Calculated properties

ordered TiFeIrAl0.5Ga0.5 (P-4m2, #115) by GGA-PBEsol -> shear modulus (Hill average) 124.2 GPa, Young's modulus (Hill average) 316.8 GPa, elastic constant C11 404.1 GPa, elastic constant C12 140.8 GPa, elastic constant C13 159.5 GPa, elastic constant C33 386.5 GPa
Mn3FeCo4 (P4/mmm, #123) by MEAM (force field) -> shear modulus (Hill average) 41.59 GPa, Young's modulus (Hill average) 116.0 GPa, elastic constant C11 194.2 GPa, elastic constant C12 186.6 GPa, elastic constant C13 172.0 GPa, elastic constant C33 213.2 GPa
TaNbSe5 (P4/nmm, #129) by GGA-PBEsol -> shear modulus (Hill average) 14.72 GPa, Young's modulus (Hill average) 39.99 GPa, elastic constant C11 68.71 GPa, elastic constant C12 42.92 GPa, elastic constant C13 32.80 GPa, elastic constant C33 70.41 GPa
Sr3Mg2Ag2Bi4 (P-3m1, #164) by PET-MAD-S 1.6 (machine-learned potential) -> shear modulus (Hill average) 23.67 GPa, Young's modulus (Hill average) 58.39 GPa, elastic constant C11 80.50 GPa, elastic constant C12 28.15 GPa, elastic constant C13 17.43 GPa, elastic constant C33 52.31 GPa
tin monoxide (SnO) (Pca21, #29) by rev-vdW-DF2 -> shear modulus (Hill average) 13.94 GPa, Young's modulus (Hill average) 32.39 GPa, Poisson's ratio (Hill average) 0.162
Co4RhAl5 (P4/mmm) by MACE-MPA-0 (machine-learned potential) -> shear modulus (Hill average) 111.8 GPa, Young's modulus (Hill average) 280.9 GPa, elastic constant C11 314.3 GPa, elastic constant C12 128.6 GPa, elastic constant C13 135.1 GPa, elastic constant C33 299.2 GPa
LaAuCu4 (F-43m, #216) by MACE-MPA-0 (machine-learned potential) -> shear modulus (Hill average) 30.00 GPa, Young's modulus (Hill average) 81.15 GPa, elastic constant C11 125.7 GPa, elastic constant C12 74.57 GPa, elastic constant C44 33.38 GPa, Poisson's ratio (Hill average) 0.352
Pd4MnNi4 (I4/mmm, #139) by SevenNet-0 (machine-learned potential) -> shear modulus (Hill average) 44.40 GPa, Young's modulus (Hill average) 121.3 GPa, elastic constant C11 239.7 GPa, elastic constant C12 80.36 GPa, elastic constant C13 130.3 GPa, elastic constant C33 195.1 GPa
In3Ga3AsN5 (Pm, #6) by PET-MAD-S 1.6 (machine-learned potential) -> shear modulus (Hill average) 45.54 GPa, Young's modulus (Hill average) 121.2 GPa, Poisson's ratio (Hill average) 0.331, longitudinal speed of sound in a polycrystal 5.387 km/s, transverse speed of sound in a polycrystal 2.707 km/s, elastic Debye temperature 362.1 K
Ti2CoAl (I4/mmm) by EAM (force field) (remark: doubtful: it relaxed to a cell whose proportions differ from the given one's by over 8%) -> shear modulus (Hill average) 33.79 GPa, Young's modulus (Hill average) 92.16 GPa, elastic constant C11 149.0 GPa, elastic constant C12 87.55 GPa, elastic constant C13 104.9 GPa, elastic constant C33 122.0 GPa
HgGaSbS (R3m, #160) by SevenNet-l3i5 (machine-learned potential) -> shear modulus (Hill average) 16.44 GPa, Young's modulus (Hill average) 42.68 GPa, elastic constant C11 56.16 GPa, elastic constant C12 22.73 GPa, elastic constant C13 22.37 GPa, elastic constant C33 71.46 GPa
Ba2CN2Cl2 (C2/m, #12) by r²SCAN -> shear modulus (Hill average) 12.53 GPa, Young's modulus (Hill average) 33.96 GPa, Poisson's ratio (Hill average) 0.356, longitudinal speed of sound in a polycrystal 3.899 km/s, transverse speed of sound in a polycrystal 1.845 km/s
TlYbBr3 (Pm-3m, #221) by GGA-PBEsol (remark: 4f levels left out) -> shear modulus (Hill average) 11.79 GPa, Young's modulus (Hill average) 30.89 GPa, elastic constant C11 64.70 GPa, elastic constant C12 8.26 GPa, elastic constant C44 5.97 GPa
ordered Cd0.5Hg0.5Se0.875Te0.125 (Pmm2, #25) by Stillinger-Weber (force field) -> shear modulus (Hill average) 23.14 GPa, Young's modulus (Hill average) 60.28 GPa, Poisson's ratio (Hill average) 0.302, longitudinal speed of sound in a polycrystal 3.414 km/s, transverse speed of sound in a polycrystal 1.817 km/s, elastic Debye temperature 197.6 K
Pb2As2S3Po2 (P-3m1, #164) by r²SCAN+rVV10 -> shear modulus (Hill average) 23.27 GPa, Young's modulus (Hill average) 59.42 GPa, elastic constant C11 93.60 GPa, elastic constant C12 29.22 GPa, elastic constant C13 28.83 GPa
ordered In0.8Al0.2P0.8Sb0.2 (Imm2, #44), constrained to the In4AlAs4Sb lattice by SevenNet-l3i5 (machine-learned potential) -> shear modulus (Hill average) 27.39 GPa, Young's modulus (Hill average) 65.35 GPa, Poisson's ratio (Hill average) 0.193, longitudinal speed of sound in a polycrystal 4.189 km/s, transverse speed of sound in a polycrystal 2.583 km/s, elastic Debye temperature 274.2 K
Na2PdS2 (Cmc21, #36) by PET-OMat-S (machine-learned potential) -> shear modulus (Hill average) 14.80 GPa, Young's modulus (Hill average) 39.41 GPa, Poisson's ratio (Hill average) 0.331, longitudinal speed of sound in a polycrystal 4.091 km/s, transverse speed of sound in a polycrystal 2.055 km/s, elastic Debye temperature 250.7 K
Ta2Ru4NiIr (P4/mmm) by SevenNet-0 (machine-learned potential) -> shear modulus (Hill average) 40.98 GPa, Young's modulus (Hill average) 117.0 GPa, elastic constant C11 327.6 GPa, elastic constant C12 240.0 GPa, elastic constant C13 239.1 GPa, elastic constant C33 319.3 GPa
W2IrCo2Si4 (P3m1, #156) by PET-OMat-S (machine-learned potential) -> shear modulus (Hill average) 74.96 GPa, Young's modulus (Hill average) 198.1 GPa, elastic constant C11 286.4 GPa, elastic constant C12 139.3 GPa, elastic constant C13 128.0 GPa, elastic constant C33 295.6 GPa
ordered NaAl0.5Ga0.5Te2 (Pc, #7) by PET-OMat-S (machine-learned potential) -> shear modulus (Hill average) 7.27 GPa, Young's modulus (Hill average) 19.59 GPa, Poisson's ratio (Hill average) 0.347, longitudinal speed of sound in a polycrystal 2.834 km/s, transverse speed of sound in a polycrystal 1.373 km/s, elastic Debye temperature 140.2 K
FeIr2Ga3 (P4/mmm, #123), constrained to the FeCo2Ga3 lattice by PET-OMat-S (machine-learned potential) -> shear modulus (Hill average) 144.8 GPa, Young's modulus (Hill average) 382.8 GPa, elastic constant C11 544.1 GPa, elastic constant C12 259.5 GPa, elastic constant C13 270.5 GPa, elastic constant C33 539.8 GPa
CoTi2Si2 (C2/m, #12) by PET-OMat-S (machine-learned potential) -> shear modulus (Hill average) 88.70 GPa, Young's modulus (Hill average) 224.6 GPa, Poisson's ratio (Hill average) 0.266, longitudinal speed of sound in a polycrystal 7.442 km/s, transverse speed of sound in a polycrystal 4.202 km/s, elastic Debye temperature 578.2 K
Mg3InHf4Co6 (Pm, #6) by PET-OMat-S (machine-learned potential) -> shear modulus (Hill average) 42.70 GPa, Young's modulus (Hill average) 113.5 GPa, Poisson's ratio (Hill average) 0.329, longitudinal speed of sound in a polycrystal 4.294 km/s, transverse speed of sound in a polycrystal 2.168 km/s, elastic Debye temperature 284.9 K
KScO2 (P63/mmc), at 10 GPa by r²SCAN -> shear modulus (Hill average) 83.30 GPa, Young's modulus (Hill average) 211.3 GPa, elastic constant C11 287.1 GPa, elastic constant C12 100.7 GPa, elastic constant C13 80.21 GPa